First-principles data

When a slab model of the tetragonal ZrO₂ (110) surface (P42/nmc, free-standing, 6 cation layers) (bare slab, Miller indices for a 3.6 × 3.6 × 5.2 Å cell) is calculated with r²SCAN+rVV10 (remark: this method missed its lab check; it may have no barrier to the lower form; only metastable), the change from the bulk in the spacing between cation layers 1 and 2 (counted from the surface, mean of both faces) is 2.5 %, the change from the bulk in the spacing between cation layers 2 and 3 (counted from the surface, mean of both faces) is 1.2 % and the change from the bulk in the spacing between cation layers 3 and 4 (counted from the surface, mean of both faces) is 0.8 %.
We ran r²SCAN+rVV10 on an isolated slab with 5 metal-atom layers built from bulk ferroelectric Pca21 Hf₀.₅Zr₀.₅O₂ in the (101) orientation (P ∥ c, alternating Hf/Zr planes, unpassivated) (remark: this method missed its lab check; it may have no barrier to the lower form; only metastable) and found that its change from the bulk in the spacing between cation layers 1 and 2 (counted from the polarization's positive face) is -26.1 %, its change from the bulk in the spacing between cation layers 2 and 3 (counted from the polarization's positive face) is 14.1 %, its change from the bulk in the spacing between cation layers 3 and 4 (counted from the polarization's positive face) is 1.5 % and its change from the bulk in the spacing between cation layers 4 and 5 (counted from the polarization's positive face) is -11.9 %.
We ran r²SCAN+rVV10 on an isolated slab with 6 metal-atom layers built from bulk ferroelectric Pca21 HfO₂ in the (100) orientation (polar axis along c, 2 NH₃ adsorbed on each surface per 25 Å² cell) (remark: not checked against measurements; it may have no barrier to the lower form; only metastable) and found that its change from the bulk in the spacing between cation layers 1 and 2 (counted from the surface, mean of both faces) is 0.5 %, its change from the bulk in the spacing between cation layers 2 and 3 (counted from the surface, mean of both faces) is 0.3 % and its change from the bulk in the spacing between cation layers 3 and 4 (counted from the surface, mean of both faces) is 0.2 %.